Calculations on La2Cu5PdNi4 (space group #65) with r²SCAN yield a ρ of 8.624 g/cm³, an average nearest-neighbour interatomic distance of 2.543 Å, a unit-cell edge length a of 4.956 Å, a lattice parameter b of 8.920 Å, a unit cell dimension c of 8.161 Å and a mean nearest-neighbour (NN) distance of palladium for a coordination number of 8 of 2.577 Å.
Calculations on Sn3GeP4 (space group #12) with r2SCAN+D3(BJ) yield a ρ of 4.518 g/cm³, an average nearest-neighbour interatomic distance of 2.435 Å, a unit-cell edge length a of 13.32 Å, a lattice parameter b of 7.693 Å, a unit cell dimension c of 9.101 Å and a conventional-cell β of 119.4 deg.
With HSE, we obtain for Ba4SrPbCa2Se6S2 (space group #1) a ρ of 4.837 g/cm³, an average nearest-neighbour interatomic distance of 3.071 Å, a unit-cell edge length a of 8.914 Å, a lattice parameter b of 8.918 Å, a unit cell dimension c of 8.921 Å and a mean nearest-neighbour (NN) distance of strontium for a coordination number of 6 of 3.101 Å.
With r²SCAN, we obtain for SiGe5C4 (space group Cm) a ρ of 5.504 g/cm³, an average nearest-neighbour interatomic distance of 2.004 Å, a unit-cell edge length a of 17.72 Å, a lattice parameter b of 3.283 Å, a unit cell dimension c of 4.725 Å and a conventional-cell β of 105.3 deg.
With GGA-PBEsol, we obtain for Co12NiPd3 (space group #187) a ρ of 9.955 g/cm³, an average nearest-neighbour interatomic distance of 2.442 Å, a unit-cell edge length a of 5.073 Å, a unit cell dimension c of 8.122 Å, a mean nearest-neighbour (NN) distance of nickel for a coordination number of 12 of 2.552 Å and a mean nearest-neighbour (NN) distance of palladium for a coordination number of 12 of 2.565 Å.
With r²SCAN, we obtain for Sc3Sn3Si2 (space group #189) a ρ of 5.377 g/cm³, an average nearest-neighbour interatomic distance of 2.778 Å, a unit-cell edge length a of 7.093 Å, a unit cell dimension c of 3.878 Å, a mean nearest-neighbour (NN) distance of silicon for a coordination number of 2 of 2.699 Å and a mean nearest-neighbour (NN) distance of tin for a coordination number of 2 of 2.699 Å.
With GGA-PBEsol, we obtain for Cr2In4Se7S (space group #8) a ρ of 5.655 g/cm³, an average nearest-neighbour interatomic distance of 2.548 Å, a unit-cell edge length a of 13.54 Å, a lattice parameter b of 7.698 Å, a unit cell dimension c of 8.026 Å and a conventional-cell β of 126.3 deg.
Calculations on Fe4Co8SiGe3 (space group #221) with GGA-PBEsol yield a ρ of 8.799 g/cm³, an average nearest-neighbour interatomic distance of 2.417 Å, a unit-cell edge length a of 5.621 Å, a mean nearest-neighbour (NN) distance of germanium for a coordination number of 8 of 2.445 Å and a mean nearest-neighbour (NN) distance of silicon for a coordination number of 8 of 2.401 Å.
Calculations on Li3Ta2NbCo3Al3 (space group #44) with HSE yield a ρ of 7.980 g/cm³, an average nearest-neighbour interatomic distance of 2.539 Å, a unit-cell edge length a of 4.159 Å, a lattice parameter b of 12.48 Å, a unit cell dimension c of 5.882 Å and a mean nearest-neighbour (NN) distance of tantalum for a coordination number of 8 of 2.549 Å.
With GGA-PBEsol, we obtain for NaLi3C4N4 (space group #6) a ρ of 1.055 g/cm³, an average nearest-neighbour interatomic distance of 1.499 Å, a unit-cell edge length a of 6.990 Å, a lattice parameter b of 3.752 Å, a unit cell dimension c of 8.898 Å and a conventional-cell β of 94.20 deg.
Calculations on FeCoNi10 (space group C2/m) with r²SCAN yield a ρ of 9.125 g/cm³, an average nearest-neighbour interatomic distance of 2.451 Å, a unit-cell edge length a of 6.997 Å, a lattice parameter b of 6.992 Å, a unit cell dimension c of 5.507 Å and a conventional-cell β of 108.6 deg.
Calculations on Ba4Cu2O4IClBr2 (space group #38) with r²SCAN yield a ρ of 5.299 g/cm³, an average nearest-neighbour interatomic distance of 2.590 Å, a unit-cell edge length a of 5.805 Å, a lattice parameter b of 5.806 Å, a unit cell dimension c of 19.76 Å and a mean nearest-neighbour (NN) distance of chlorine for a coordination number of 5 of 3.111 Å.
With r²SCAN, we obtain for MoW2Pt6Cu3 (space group #65) a ρ of 17.61 g/cm³, an average nearest-neighbour interatomic distance of 2.687 Å, a unit-cell edge length a of 3.922 Å, a lattice parameter b of 11.74 Å, a unit cell dimension c of 7.470 Å and a mean nearest-neighbour (NN) distance of tungsten for a coordination number of 12 of 2.751 Å.
With r²SCAN, we obtain for Mg2Sc4SnSi3 (space group #38) a ρ of 3.617 g/cm³, an average nearest-neighbour interatomic distance of 2.646 Å, a unit-cell edge length a of 3.989 Å, a lattice parameter b of 9.901 Å, a unit cell dimension c of 10.03 Å and a mean nearest-neighbour (NN) distance of tin for a coordination number of 9 of 2.899 Å.
Calculations on Mg3Y3LuCo2 (space group #6) with r²SCAN yield a ρ of 4.970 g/cm³, an average nearest-neighbour interatomic distance of 2.744 Å, a unit-cell edge length a of 7.507 Å, a lattice parameter b of 3.670 Å, a unit cell dimension c of 8.173 Å and a conventional-cell β of 110.2 deg.
Calculations on In4Al2N3AsP2 (space group R3) with r²SCAN yield a ρ of 5.159 g/cm³, an average nearest-neighbour interatomic distance of 2.209 Å, a unit-cell edge length a of 6.366 Å, a unit cell dimension c of 19.04 Å and a mean In NN distance of 2.264 Å.
With r²SCAN, we obtain for Ru2PdNi3GeSi2 (space group #38) a ρ of 9.148 g/cm³, an average nearest-neighbour interatomic distance of 2.328 Å, a unit-cell edge length a of 3.714 Å, a lattice parameter b of 10.37 Å, a unit cell dimension c of 5.782 Å and a mean nearest-neighbour (NN) distance of palladium for a coordination number of 11 of 2.686 Å.
With r²SCAN, we obtain for Sn2Ge2Si3C (space group #6) a ρ of 4.596 g/cm³, an average nearest-neighbour interatomic distance of 2.267 Å, a unit-cell edge length a of 6.845 Å, a lattice parameter b of 3.919 Å, a unit cell dimension c of 13.09 Å and a conventional-cell β of 99.81 deg.
With GGA-PBEsol, we obtain for Ta16AlGa (space group C2/m) a ρ of 15.80 g/cm³, an average nearest-neighbour interatomic distance of 2.819 Å, a unit cell dimension c of 6.723 Å, a mean nearest-neighbour (NN) distance of aluminum for a coordination number of 8 of 2.827 Å and a mean nearest-neighbour (NN) distance of gallium for a coordination number of 8 of 2.820 Å.
Calculations on TiNbRh6In4 (space group #139) with r²SCAN yield a ρ of 10.34 g/cm³, an average nearest-neighbour interatomic distance of 2.720 Å, a unit-cell edge length a of 4.427 Å, a unit cell dimension c of 19.96 Å, a mean nearest-neighbour (NN) distance of titanium for a coordination number of 8 of 2.654 Å and a mean nearest-neighbour (NN) distance of niobium for a coordination number of 8 of 2.654 Å.
With r2SCAN+D3(BJ), we obtain for Sb4Se4TeS (space group #12) a ρ of 5.815 g/cm³, an average nearest-neighbour interatomic distance of 2.817 Å, a unit-cell edge length a of 19.65 Å, a lattice parameter b of 4.042 Å, a unit cell dimension c of 6.974 Å and a conventional-cell β of 96.99 deg.
Calculations on Zr12In2BiSb (space group #202) with r²SCAN yield a ρ of 7.591 g/cm³, an average nearest-neighbour interatomic distance of 2.891 Å, a unit-cell edge length a of 11.31 Å, a mean nearest-neighbour (NN) distance of bismuth for a coordination number of 12 of 3.235 Å and a mean nearest-neighbour (NN) distance of antimony for a coordination number of 12 of 3.104 Å.
With r²SCAN, we obtain for TaNbRh6 (space group #123) a ρ of 12.78 g/cm³, an average nearest-neighbour interatomic distance of 2.736 Å, a mean nearest-neighbour (NN) distance of tantalum for a coordination number of 12 of 2.736 Å and a mean nearest-neighbour (NN) distance of niobium for a coordination number of 12 of 2.736 Å.
Calculations on Mg2ZnHgF4 (space group P2/m) with r²SCAN yield a ρ of 4.931 g/cm³ and an average nearest-neighbour interatomic distance of 2.236 Å.